Computed values

HfO2 [Pca21], Mg on Hf's site next to a vacancy of O, charge -1, spin 1/2, on the O site with 3 Hf at a mean 2.10 Å, about C1 symmetry, nucleus: Hf with 7 O at 2.04 to 2.27 Å, 3.52 Å from the atom with the most spin by PBEsol on HSE06 geometries (remark: the electron may be partly the host's own) -> N↑ − N↓ in the atom's Voronoi cell 0.009 electrons
zinc-blende GaP [F-43m], Mg on Ga's site next to a vacancy of P, charge +1, spin 1/2, about C3v symmetry, nucleus: P with 4 Ga at 2.36 Å, 5.77 Å from the atom with the most spin, mean of 6 alike by DD-PBE0 on HSE06 geometries (remark: this charge is never the stable one) -> N↑ − N↓ in the atom's Voronoi cell 0.004 electrons
zincblende SiC, point defect Au_Si, 3C polytype, charge -2, spin 1/2, about Cs symmetry, nucleus: Au with 4 C at 2.14 to 2.15 Å, part of the defect, 2.14 Å from the atom with the most spin by DD-PBE0 on HSE06 geometries -> N↑ − N↓ in the atom's Voronoi cell 0.229 electrons
alpha-quartz SiO2 [P3221, #154], Ga_Si–Cu_i complex, charge -1, spin 1/2, about C1 symmetry, nucleus: Cu with 2 O at 1.96 to 2.29 Å and 1 Si at 2.34 Å, part of the defect and with the most spin by DD-PBE0 on HSE06 geometries (remark: this charge is never the stable one) -> N↑ − N↓ in the atom's Voronoi cell 0.345 electrons
anatase TiO2 [I41/amd], Mn on Ti's site, charge -2, spin 5/2, about D2d symmetry, nucleus: Mn with 6 O at 2.05 to 2.19 Å, part of the defect and with the most spin by DD-PBE0 on HSE06 geometries -> N↑ − N↓ in the atom's Voronoi cell 4.470 electrons
hexagonal La2O3 [P-3m1], Si on La's site next to interstitial H, charge +1, spin 1/2, about C1 symmetry, nucleus: La with 7 O at 2.33 to 2.80 Å and 1 H at 2.79 Å, with the most spin by DD-PBE0 on HSE06 geometries (remark: this charge is never the stable one; probably depends on the cell's size) -> N↑ − N↓ in the atom's Voronoi cell 0.146 electrons
cubic InP [F-43m, #216], C_P–Cd_In complex, charge -1, spin 1/2, about C3v symmetry, nucleus: In with 1 C at 2.23 Å and 3 P at 2.59 to 2.61 Å, 2.23 Å from the atom with the most spin, mean of 3 alike by r2SCAN on HSE06 geometries -> N↑ − N↓ in the atom's Voronoi cell -0.005 electrons
zircon-type HfSiO4, vanadium at the Hf position, charge -2, spin 3/2, about C2v symmetry, nucleus: Si with 4 O at 1.60 to 1.64 Å, 3.49 Å from the atom with the most spin, mean of 2 alike by hybrid DFT (HSE06) -> N↑ − N↓ in the atom's Voronoi cell 0.003 electrons, Np↑ − Np↓ in the atom's PAW sphere 0.001 electrons, Nd↑ − Nd↓ in the atom's PAW sphere 0.001 electrons
rutile SnO2, point defect Ru_Sn, charge +1, spin 3/2, about D2h symmetry, nucleus: Ru with 6 O at 1.95 to 1.98 Å, part of the defect and with the most spin by PBEsol on HSE06 geometries -> N↑ − N↓ in the atom's Voronoi cell 1.891 electrons
HfZrO4 [Pc, #7], La_Zr–Sr_Hf complex, polar orthorhombic phase, Hf and Zr in alternate (001) planes, charge 0, spin 1/2, about C1 symmetry, nucleus: Hf with 7 O at 2.06 to 2.23 Å, 3.19 Å from the atom with the most spin by DD-PBE0 on HSE06 geometries (remark: the defect's images may have set the spin's place) -> N↑ − N↓ in the atom's Voronoi cell -0.006 electrons
C [Fd-3m], Cr on C's site, charge -1, spin 1/2, about D2d symmetry, nucleus: Cr with 12 C at 1.78 to 2.57 Å, part of the defect and with the most spin by DD-PBE0 on HSE06 geometries -> N↑ − N↓ in the atom's Voronoi cell 0.935 electrons
α-Al2O3, Cl_O–Si_Al complex, charge -1, spin 1/2, about C1 symmetry, nucleus: Cl with 3 Al at 2.13 to 2.22 Å, part of the defect, 2.71 Å from the atom with the most spin by hybrid DFT (HSE06) -> N↑ − N↓ in the atom's Voronoi cell 0.071 electrons, PAW-sphere s spin population of the atom 0.005 electrons, Np↑ − Np↓ in the atom's PAW sphere 0.014 electrons, Nd↑ − Nd↓ in the atom's PAW sphere 0.019 electrons
diamond cubic Si [Fd-3m, #227], Au_Si–Fe_i complex, charge 0, spin 3/2, about Cs symmetry, nucleus: Si with 4 Si at 2.34 to 2.35 Å, 4.74 Å from the atom with the most spin, mean of 2 alike by PBEsol on HSE06 geometries (remark: another electronic state than HSE06's; not a gapped ground state in this method) -> N↑ − N↓ in the atom's Voronoi cell 0.029 electrons
ZrSiO4 [I41/amd, #141], V_O–V_Si complex, charge -3, spin 1/2, about Cs symmetry, nucleus: Si with 4 O at 1.62 Å, 3.65 Å from the atom with the most spin by hybrid DFT (HSE06) -> N↑ − N↓ in the atom's Voronoi cell 0.005 electrons, PAW-sphere s spin population of the atom 0.002 electrons, Np↑ − Np↓ in the atom's PAW sphere 0.002 electrons
monoclinic Ga2O3, Hf_Ga–Zn_Ga complex, charge +1, spin 1/2, on the Ga site with 4 O at a mean 1.84 Å and the Ga site with 6 O at a mean 2.00 Å, about C1 symmetry, nucleus: Ga with 4 O at 1.82 to 1.87 Å, 3.19 Å from the atom with the most spin by hybrid DFT (HSE06) -> N↑ − N↓ in the atom's Voronoi cell -0.003 electrons, PAW-sphere s spin population of the atom -0.002 electrons, Np↑ − Np↓ in the atom's PAW sphere -0.003 electrons, Nd↑ − Nd↓ in the atom's PAW sphere 0.001 electrons
cubic Y2O3 [Ia-3], Hf on Y's site, charge 0, spin 1/2, on the Y site with 6 O at a mean 2.28 Å, about C1 symmetry, nucleus: Hf with 6 O at 2.06 to 2.14 Å, part of the defect, 3.5 Å from the atom with the most spin by DD-PBE0 on HSE06 geometries -> N↑ − N↓ in the atom's Voronoi cell 0.004 electrons